We ran PBEsol on the (100) La2ReO5 surface (space group #87) (8.9-Å-thick slab) and found that its E_vac − E_VBM is 2.86 eV.
We ran PBEsol on P_O (site 1 of 3) in a sheet of arsenic dioxide (AsO2) (site fraction 1/16) (remark: doubtful) and found that its E_vac − E_VBM is 7.13 eV.
We ran HISS on the (11-20) surface of KMgSbCl6 (space group P312) (10.0 Å film) and found that its E_vac − E_VBM is 7.94 eV.
When a (11-20)-oriented surface of rubidium oxide (Rb2O) (space group #166) (8.3-Å-thick slab) is calculated with PBEsol, the E_vac − E_VBM is 2.02 eV.
We ran PBEsol on a (110)-oriented surface of lead hafnate (PbHfO3) (space group #12) (3.7-Å-thick slab) and found that its E_vac − E_VBM is 5.48 eV.
We ran r2SCAN+D3(BJ) on a nanosheet of 1T-hafnium disulfide (1 layer thick) and found that its E_vac − E_VBM is 6.70 eV.
When the (001) Rb2MoO2S2 surface (space group #15) (8.4-Å-thick slab) is calculated with sX-LDA, the E_vac − E_VBM is 6.33 eV.
When the (100) surface of InGa2P3 (space group C2) (5.9 Å film) is calculated with WC, the E_vac − E_VBM is 5.25 eV.
We ran HSE06 on a (11-20) surface slab of CuIrS2 (with a thickness of about 14 Å, orientation given in the ordered crystal's own axes) and found that its E_vac − E_VBM is 5.72 eV.
We ran HSE06 on the (11-20) Sn3SeTe2 surface (space group #164) (4.4-Å-thick slab) and found that its E_vac − E_VBM is 5.03 eV.
When the (110) VGeO4 surface (space group #109) (4.4-Å-thick slab) is calculated with r2SCAN, the E_vac − E_VBM is 5.82 eV.
When a (010) surface slab of BeZnTe2 (t_film ≈ 8 Å, surface ∥ parent {11-20}_hex) is calculated with PBEsol, the E_vac − E_VBM is 5.45 eV.
When the (11-20) surface of Ca2LaBiO6 (space group R-3) (6.0 Å film) is calculated with HISS+SOC, the E_vac − E_VBM is 7.15 eV.
When the (100) SrCrMn2F8 surface (space group #65) (3.5-Å-thick slab) is calculated with HSE06 (remark: not the ground state), the E_vac − E_VBM is 4.13 eV.
When the (11-20) YTlSSe surface (space group #186) (4.0-Å-thick slab) is calculated with HSE06, the E_vac − E_VBM is 5.94 eV.
We ran rMS-RPBEl on the (010) Ba2SrWO6 surface (space group #12) (9.0-Å-thick slab) and found that its E_vac − E_VBM is 4.95 eV.
When a nanosheet of RhTeCl (space group #12) (1 layer thick) is calculated with rVV10, the E_vac − E_VBM is 5.61 eV.
We ran r2SCAN+D3(BJ) on a sheet of InClBr2 (space group P1) (2 layers) and found that its E_vac − E_VBM is 7.73 eV.
We ran r2SCAN+D3(BJ)-ATM on the (11-20) surface of CaCdPH (space group P63mc) (4.2 Å film) and found that its E_vac − E_VBM is 4.85 eV.
When the (001) ScSe2 surface (space group #12) (10.4-Å-thick slab) is calculated with PBEsol, the E_vac − E_VBM is 5.16 eV.
We ran HSE06 on the (110) half-Heusler VRuSb surface (space group #216) (12.7-Å-thick slab) and found that its E_vac − E_VBM is 4.68 eV.
When the (001) K4InBr5 surface (space group #87) (9.8-Å-thick slab) is calculated with HISS, the E_vac − E_VBM is 5.77 eV.
When a (10-10) surface slab of NaSrBi (with a thickness of about 7 Å, orientation given in the ordered crystal's own axes) is calculated with r2SCAN, the E_vac − E_VBM is 3.13 eV.
When the (010) surface of Pb4SnS2Se3 (space group Cm) (6.4 Å film) is calculated with TM, the E_vac − E_VBM is 4.43 eV.
When a nanosheet of HfSnSe4 (space group #11) (2 monolayers) is calculated with HSEsol, the E_vac − E_VBM is 6.39 eV.
When the (100) CdZn2Te3 surface (space group #36) (6.6-Å-thick slab) is calculated with r2SCAN, the E_vac − E_VBM is 5.82 eV.
We ran mTASK on a (001)-oriented surface of silver antimony sulfide (AgSbS2) (space group #13) (16.2-Å-thick slab) and found that its E_vac − E_VBM is 4.76 eV.
When the (10-10) MgCd2S3 surface (space group #164) (13.1-Å-thick slab) is calculated with mTASK, the E_vac − E_VBM is 6.44 eV.
We ran r2SCAN on a (010) surface slab of Ba3SnCl2 (slab thickness of about 10 Å, indexed in the ordered cell, Ba atoms nearest the surface replaced with Ca) and found that its E_vac − E_VBM is 3.07 eV.
We ran r2SCAN on the (001) surface of NiV2O6 (space group C2/c) (8.0 Å film) and found that its E_vac − E_VBM is 7.94 eV.
When the (100) surface of Cd3SnSe4 (space group I-42m) (6.2 Å film) is calculated with r2SCAN, the E_vac − E_VBM is 5.95 eV.
We ran r2SCAN on the (10-10) AlTiSiN surface (space group #186) (4.9-Å-thick slab) (remark: doubtful: a label or description may not fit the structure that was computed) and found that its E_vac − E_VBM is 3.86 eV.